Calculated properties

DFT-PBEsol run on B2 MgAg finished: mean density of states in a window of roughly ±0.2 eV centred on E_F = 0.279 states/eV per atom, average band velocity magnitude at E_F = 12.71 10⁵ m/s, Drude ħω_p (rms average over x, y and z) = 8.507 eV, direction-averaged ρλ = 9.123 10⁻¹⁶ Ω m²
DFT-HSE06 run on trigonal TiSSe (space group P3m1, No. 156), on the lattice of ZrSSe finished: calculated minimum direct band gap = 0.979 eV
DFT-PBEsol run on trigonal Cd2SeTe (space group P3m1, No. 156) finished: C33 = 75.58 GPa, C44 = 11.71 GPa, Poisson's ratio (Voigt–Reuss–Hill average) = 0.361, aggregate compressional wave velocity V_P = 3.354 km/s, transverse wave speed c_T in a polycrystalline solid = 1.564 km/s, Debye temperature Θ_D from the average sound velocity = 166.6 K
vdW-DF-cx run on HfZrTiSe6, sheet, +2.4% biaxial strain in its plane finished: ionization potential (IP) = 5.7 eV